{"formula": "Ca2N2Br", "sg": "C2/c", "case": "-0.5% biaxial strain in the (010) plane", "xc": "LDA", "remark": "doubtful: the average over energy may be far from the value at the Fermi level itself, and can even change the other way", "average DOS within approximately ±0.2 eV of the Fermi level [states/eV per atom]": 0.421}
{"formula": "LaAlS₃", "sg": "R-3c, rhombohedral", "xc": "r2SCAN", "calculated direct band gap [eV]": 1.780}